Calculated properties

r2SCAN ΔSCF on r2SCAN+rVV10 geometries predicts that a surface Zn atom (bonded to 3 O, and to O of the adsorbate; 1.3 Å below the adsorbate-free surface's top heavy atom) beside the adsorbed product of the step O-H* + Sn(OMe)4 → O-Sn(OMe)3* + MeOH on hydroxylated wz-ZnO(0001) (5.6 μ-OH nm⁻²) (surface concentration Γ = 0.92 nm⁻²) (remark: its lab check passed, but had no case like this; the slab has an unscreened polarization field; the product may have lower forms) has a screening component of the substrate-referenced zinc 2p3/2 binding-energy shift of 0.18 eV.